First-principles data

Q: What does a mean-field microkinetic model on RPBE//rev-vdW-DF2 (worse than guessing on published processes) give for thermal ALD of Al3Sc on Al/Sc-terminated Al3Sc(111) from ScCp3, then AlH3(N(CH3)3) (doses: 10 Pa for 2 s then 100 Pa for 10 s, with 5 s purges) (remark: this model missed its lab check; the precursor already loosens a ligand as it lands; the model has no sink for the precursor's carbon, so any that stays limits growth; saturation is unsure, as dense layers rebuild the surface; the cycles deposit an excess of the co-reactant's metal; the co-reactant alone keeps depositing its own metal)?
A: The net Al growth per cycle (400 °C) is 9.1e+06 atoms/nm² and the net Sc growth per cycle (400 °C) is 0.028 atoms/nm².

Q: What does a mean-field microkinetic model on rev-vdW-DF2 (worse than guessing on published processes) give for thermal ALD of RhAl on Al/Rh-terminated RhAl(110) from [RhCl(CO)2]2, then AlH3(N(CH3)3) (doses: 10 Pa for 2 s then 100 Pa for 10 s, with 5 s purges) (remark: this model missed its lab check; growth from the precursor alone may be false; the model has no sink for the precursor's carbon, so any that stays limits growth; unlimited, CVD-like growth from an endless supply of gas, off the film's composition, with solid C favoured; the co-reactant alone keeps depositing its own metal)?
A: The net Al growth per cycle (400 °C) is 1.1e+07 atoms/nm² and the net Rh growth per cycle (400 °C) is 200 atoms/nm².

Q: What does a mean-field microkinetic model on RPBE//rev-vdW-DF2 (worse than guessing on published processes) give for thermal ALD of CoAl on Al/Co-terminated CoAl(110) from Co(EtCp)2, then Al(N(CH3)2)3, then H2 (doses: 10 Pa for 2 s then 100 Pa for 10 s then 100 Pa for 10 s, with 5 s purges) (remark: this model missed its lab check; the model has no sink for the precursor's carbon, so any that stays limits growth; no growth of CoAl; that may be false, as this functional puts deposition too far uphill; the amount may depend on the film's assumed reach; not yet steady)?
A: The net Al growth per cycle (400 °C) is 0.17 atoms/nm² and the net Co growth per cycle (400 °C) is 0.00 atoms/nm².

Q: What does a mean-field microkinetic model on r²SCAN+rVV10//rev-vdW-DF2 (worse than guessing on published processes) give for the IrCl(CO)$_{3}$/purge/Al(N(CH$_{3}$)$_{2}$)3/purge/H$_{2}$/purge sequence for thermal ALD of IrAl on Al/Ir-terminated IrAl(110) (doses: 10 Pa for 2 s then 100 Pa for 10 s then 100 Pa for 10 s, with 5 s purges) (remark: this model missed its lab check; growth from the precursor alone may be false; the model has no sink for the precursor's carbon, so any that stays limits growth; saturation is unsure, as dense layers rebuild the surface; unlimited, CVD-like growth from an endless supply of gas, with solid C favoured; the amount may depend on the film's assumed reach)?
A: The net Al growth per cycle (300 °C) is 58 atoms/nm² and the net Ir growth per cycle (300 °C) is 58 atoms/nm².

Task: estimate the a mean-field microkinetic model on optB88-vdW//rev-vdW-DF2 (worse than guessing on published processes) result for three-step thermal ALD of NiAl with Ni(PF$_{3}$)$_{4}$, Al(CH$_{3}$)$_{2}$Cl and H$_{2}$ pulses, in that order, on NiAl(110) with mixed Al–Ni termination (doses: 10 Pa for 2 s then 100 Pa for 10 s then 100 Pa for 10 s, with 5 s purges) (remark: this model missed its lab check; saturation is unsure, as dense layers rebuild the surface; no growth of NiAl, with solid C favoured; that may be false, as this functional puts deposition too far uphill).
Answer: net Al growth per cycle (400 °C) 0.00 atoms/nm² and net Ni growth per cycle (400 °C) 0.00 atoms/nm²

Q: What does a mean-field microkinetic model on r²SCAN+rVV10//rev-vdW-DF2 (worse than guessing on published processes) give for thermal ALD of RuAl on Al-terminated RuAl(100) from [RuCl2(CO)3]2, then Al(CH3)2Cl, then H2 (doses: 10 Pa for 2 s then 100 Pa for 10 s then 100 Pa for 10 s, with 5 s purges) (remark: this model missed its lab check; growth from the precursor alone may be false; the model has no sink for the precursor's carbon, so any that stays limits growth; saturation is unsure, as dense layers rebuild the surface; no growth of RuAl, with solid Al2O3 favoured; that may be false, as this functional puts deposition too far uphill; the co-reactant alone keeps depositing its own metal)?
A: The net Al growth per cycle (300 °C) is 0.00 atoms/nm² and the net Ru growth per cycle (300 °C) is 0.00 atoms/nm².

Task: estimate the a mean-field microkinetic model on r²SCAN+rVV10//rev-vdW-DF2 (worse than guessing on published processes) result for a Ti(C$_{6}$H$_{6}$)$_{2}$/purge/Al(CH$_{3}$)$_{3}$/purge thermal ALD cycle for TiAl on γ-TiAl(110) (Al-terminated) (doses: 10 Pa for 2 s then 100 Pa for 10 s, with 5 s purges) (remark: this model missed its lab check; the model has no sink for the precursor's carbon, so any that stays limits growth; saturation is unsure, as dense layers rebuild the surface; the slab's lower magnetic state isn't used; the cycles deposit an excess of the co-reactant's metal, with solid C favoured; the co-reactant alone keeps depositing its own metal).
Answer: net Al growth per cycle (400 °C) 12 atoms/nm² and net Ti growth per cycle (400 °C) 0.00 atoms/nm²

Q: What does a mean-field microkinetic model on r²SCAN+rVV10//rev-vdW-DF2 (worse than guessing on published processes) give for thermal ALD of Al3Ti on Al-terminated Al3Ti(110) from Ti(CH3CH(CH3)O)4, then AlH(CH3)2 (doses: 10 Pa for 2 s then 100 Pa for 10 s, with 5 s purges) (remark: this model missed its lab check; the model has no sink for the precursor's carbon, so any that stays limits growth; saturation is unsure, as dense layers rebuild the surface; the cycles deposit an excess of the co-reactant's metal, with solid Al2O3 favoured; the co-reactant alone keeps depositing its own metal)?
A: The net Al growth per cycle (200 °C) is 56 atoms/nm², the net Ti growth per cycle (200 °C) is 0.024 atoms/nm², the net Al growth per cycle (300 °C) is 21000 atoms/nm², the net Ti growth per cycle (300 °C) is 0.00 atoms/nm², the net Al growth per cycle (400 °C) is 440000 atoms/nm² and the net Ti growth per cycle (400 °C) is 0.00 atoms/nm².